1. the reaction Ru(cyclo[C(CH2CH3)CCHCHCH])(dmpd)* → Ru(dmpd)* + cyclo[C(CH2CH3)CCHCHCH]* on Ru(10-15), dmpd: 2,4-dimethylpentadienyl: rev-vdW-DF2 ruthenium-carbon distance in the activated complex (bond being broken) 2.40 Å, ν_imag of the transition state (magnitude, slab frozen) 73 cm^-1, net Bader charge of the adsorbate at the transition state -0.67 e, ZPE(TS) − ZPE(reactant state) 0.05 eV